Task: estimate the r²SCAN+rVV10 result for C₈H₇EuO₉S (P-1).
Answer: electron density-of-states effective mass 16 m_0, CB effective density of states at room temperature 1.7e+21 cm⁻³, energy separation to the next conduction band of the same spin 0.06 eV, energy of the opposite-spin conduction band minimum above the CBM 3.16 eV, effective mass of a hole (m*h) 22 m_0 and mh* (∥ layers) 17 m_0

Q: What does r²SCAN give for NaKCsF₃ (P2₁/m)?
A: The electron density-of-states effective mass is 0.51 m_0, the CB effective density of states at room temperature is 9.2e+18 cm⁻³, the spacing of the two lowest CBs is 0.89 eV, the effective mass of a hole (m*h) is 5.5 m_0, the density-of-states mass md* for holes is 6.2 m_0 and the effective density of states in the valence band at room temperature is 3.9e+20 cm⁻³.

Q: What does r²SCAN+U give for FeOF (P2₁/c)?
A: The electron density-of-states effective mass is 22 m_0, the CB effective density of states at room temperature is 2.6e+21 cm⁻³, the energy separation to the next conduction band of the same spin is 0.01 eV, the effective mass of a hole (m*h) is 3.6 m_0, the density-of-states mass md* for holes is 6.5 m_0 and the effective density of states in the valence band at room temperature is 4.2e+20 cm⁻³.

Task: estimate the r²SCAN+rVV10 result for BiPm₃Cs₄S₈ (R-3m).
Answer: electron density-of-states effective mass 0.92 m_0, CB effective density of states at room temperature 2.2e+19 cm⁻³, spacing of the two lowest CBs 0.00 eV, effective mass of a hole (m*h) 1.3 m_0, density-of-states mass md* for holes 5.0 m_0 and effective density of states in the valence band at room temperature 2.8e+20 cm⁻³